Within HSE06 on r²SCAN geometries, an In atom (bonded to 6 O; 2.84 Å from the defect) at interstitial H (charge -1; as a hydroxyl; nearest metals In at 2.6 Å, Ga at 2.7 Å, In at 2.7 Å, In at 2.7 Å and In at 2.8 Å) in amorphous In-Ga-Zn oxide (In:Ga:Zn = 10:1:1) (remark: such values missed their lab check, which had only other elements; a learned potential made the glass; it may ionize in a larger cell; metals trap two of the electrons, and in HSE06 such forms are almost never as stable as charge +1) is found to have an indium-115 quadrupolar coupling C_Q of 235 MHz.
Within HSE06 on r²SCAN geometries, an In atom (bonded to 5 O at 2.03 to 2.54 Å) in amorphous-phase InGaZnO₄ (defect-free, quenched sample 5) (remark: such values missed their lab check, which had only other elements; a learned potential made the glass) is found to have an indium-115 quadrupolar coupling C_Q of 199 MHz.
Within r²SCAN with semicore states, an In atom (bonded to 5 O at 2.04 to 2.25 Å) (the lower in coupling of 2 such) in amorphous InGaO_x (In/Ga = 3/1) (defect-free, quenched sample 1) (remark: such values missed their lab check, which had only other elements; a learned potential made the glass; the sign means little, as η is near 1) is found to have an indium-115 quadrupolar coupling C_Q of 243 MHz.
Within r²SCAN, an In atom (bonded to 6 O; 3.84 Å from the defect) at an O vacancy holding one H (charge +1; as H on metal; the missing O was bonded to 2 In and 2 Zn; nearest metals Zn at 1.9 Å, In at 2.1 Å, In at 2.9 Å, Zn at 3.1 Å and Ga at 3.1 Å) in amorphous 3:1:2 indium-gallium-zinc oxide (remark: such values missed their lab check, which had only other elements; a learned potential made the glass) is found to have an indium-115 quadrupolar coupling C_Q of -214 MHz and an EFG tensor asymmetry of 0.35.
Within LAK on r²SCAN geometries, an In atom (bonded to 6 O; 2.64 Å from the defect) at interstitial H (charge +1; as a hydroxyl; nearest metals Zn at 2.5 Å, Zn at 2.6 Å, In at 2.6 Å, In at 2.6 Å and Zn at 2.8 Å) in amorphous In-Zn oxide (In:Zn = 1:2) (remark: such values missed their lab check, which had only other elements; a learned potential made the glass) is found to have an indium-115 quadrupolar coupling C_Q of -84 MHz.
An In atom (bonded to 6 O at 2.08 to 2.27 Å) in amorphous 3:1:1 indium-gallium-zinc oxide (defect-free, quenched sample 1) was studied in LAK on r²SCAN geometries (remark: such values missed their lab check, which had only other elements; a learned potential made the glass), where its indium-115 quadrupolar coupling C_Q equals 101 MHz.
An In atom (bonded to 6 O; 2.70 Å from the defect) at interstitial H (charge +1; as a hydroxyl; nearest metals Ga at 2.4 Å, In at 2.7 Å, Ga at 3.0 Å, Ga at 3.0 Å and In at 3.1 Å) in amorphous InGaO_x (In/Ga = 1/1) was studied in r²SCAN (remark: such values missed their lab check, which had only other elements; a learned potential made the glass), where its indium-115 quadrupolar coupling C_Q equals -207 MHz and its EFG tensor asymmetry equals 0.88.
Within r²SCAN, an In atom (bonded to 6 O; to 5 O without the defect; 2.87 Å from the defect) at interstitial H (charge -1; as a hydroxyl; nearest metals Ga at 2.5 Å, Zn at 2.8 Å, In at 2.9 Å, Ga at 3.0 Å and Zn at 3.3 Å) in amorphous 1:1:2 indium-gallium-zinc oxide (remark: such values missed their lab check, which had only other elements; a learned potential made the glass; metals trap two of the electrons, and in HSE06 such forms are almost never as stable as charge +1; includes a lasting rearrangement of the glass) is found to have an indium-115 quadrupolar coupling C_Q of -203 MHz and an EFG tensor asymmetry of 0.04.
An In atom (bonded to 6 O at 2.13 to 2.34 Å) (the lower in coupling of 2 such) in amorphous 5:1:3 indium-gallium-zinc oxide (defect-free, quenched sample 2) was studied in LAK on r²SCAN geometries (remark: such values missed their lab check, which had only other elements; a learned potential made the glass), where its indium-115 quadrupolar coupling C_Q equals -125 MHz.
An In atom (bonded to 5 O; 3.51 Å from the defect) at an O vacancy holding one H (charge +1; as H on metal; the missing O was bonded to 1 In and 3 Zn; nearest metals Zn at 1.7 Å, In at 2.2 Å, Zn at 2.4 Å, Zn at 2.5 Å and In at 3.3 Å) in amorphous InZnO_x (In/Zn = 1/1) was studied in r²SCAN (remark: such values missed their lab check, which had only other elements; a learned potential made the glass), where its indium-115 quadrupolar coupling C_Q equals 164 MHz and its EFG tensor asymmetry equals 0.53.
Within LAK on r²SCAN geometries, an In atom (bonded to 5 O; to 6 O without the defect; 2.38 Å from the defect) at an O vacancy (charge 0; the missing O was bonded to 4 In; nearest metals In at 2.2 Å, In at 2.2 Å, In at 2.4 Å, In at 2.4 Å and In at 3.1 Å) in amorphous 4:2:3 indium-gallium-zinc oxide (remark: such values missed their lab check, which had only other elements; a learned potential made the glass) is found to have an indium-115 quadrupolar coupling C_Q of 178 MHz.
An In atom (bonded to 5 O at 2.08 to 2.21 Å) (the 3rd highest in coupling of 3 such) in amorphous In2O3 (defect-free, quenched sample 1) was studied in r²SCAN with semicore states (remark: such values missed their lab check, which had only other elements; a learned potential made the glass), where its indium-115 quadrupolar coupling C_Q equals -203 MHz.
Within r²SCAN, an In atom (bonded to 5 O; 3.43 Å from the defect) at an O vacancy holding one H (charge -1; as H on metal; the missing O was bonded to 4 Zn; nearest metals Zn at 1.8 Å, Zn at 1.9 Å, Zn at 2.4 Å, Zn at 2.6 Å and Zn at 3.2 Å) in amorphous InZnO_x (In/Zn = 1/5) (remark: such values missed their lab check, which had only other elements; a learned potential made the glass; it may ionize in a larger cell; metals trap two of the electrons, and in HSE06 such forms are almost never as stable as charge +1) is found to have an indium-115 quadrupolar coupling C_Q of 111 MHz and an EFG tensor asymmetry of 0.37.
An In atom (bonded to 6 O at 2.09 to 2.41 Å) in amorphous In-Ga oxide (In:Ga = 1:2) (defect-free, quenched sample 2) was studied in r²SCAN (remark: such values missed their lab check, which had only other elements; a learned potential made the glass; the sign means little, as η is near 1), where its indium-115 quadrupolar coupling C_Q equals -157 MHz and its EFG tensor asymmetry equals 0.98.
Within LAK on r²SCAN geometries, an In atom (bonded to 6 O at 2.14 to 2.26 Å) (the lower in coupling of 2 such) in amorphous 2:1:1 indium-gallium-zinc oxide (defect-free, quenched sample 3) (remark: such values missed their lab check, which had only other elements; a learned potential made the glass) is found to have an indium-115 quadrupolar coupling C_Q of -130 MHz.
Within HSE06 on r²SCAN geometries, an In atom (neighbours O at 2.12, 2.15, 2.20, 2.21 and 2.30 Å; nearest metal In at 3.16 Å; 3.34 Å from the defect) at an O vacancy (charge +2; the missing O was bonded to 3 In; nearest metals In at 2.0 Å, In at 2.3 Å, In at 2.7 Å, In at 3.2 Å and In at 3.3 Å) in amorphous InZnO_x (In/Zn = 5/1) (remark: such values missed their lab check, which had only other elements; a learned potential made the glass) is found to have an indium-115 quadrupolar coupling C_Q of -245 MHz and an EFG tensor asymmetry of 0.63.
Within r²SCAN, an In atom (bonded to 5 O; 3.23 Å from the defect) at an O vacancy holding two H (charge +2; as one H on metal and a hydroxyl; the missing O was bonded to 1 In, 1 Ga and 1 Zn; nearest metals Zn at 1.7 Å, Ga at 2.0 Å, In at 2.8 Å, Zn at 3.3 Å and Zn at 3.3 Å) in amorphous In-Ga-Zn oxide (In:Ga:Zn = 5:1:6) (remark: such values missed their lab check, which had only other elements; a learned potential made the glass) is found to have an indium-115 quadrupolar coupling C_Q of 187 MHz and an EFG tensor asymmetry of 0.49.
Within r²SCAN, an In atom (bonded to 6 O; 3.25 Å from the defect) at interstitial H (charge -1; as a hydroxyl; nearest metals Ga at 2.4 Å, In at 2.5 Å, Ga at 3.0 Å, In at 3.3 Å and Ga at 3.3 Å) in amorphous In-Ga-Zn oxide (In:Ga:Zn = 1:2:1) (remark: such values missed their lab check, which had only other elements; a learned potential made the glass; metals trap two of the electrons, and in HSE06 such forms are almost never as stable as charge +1; includes a lasting rearrangement of the glass) is found to have an indium-115 quadrupolar coupling C_Q of -81 MHz and an EFG tensor asymmetry of 0.81.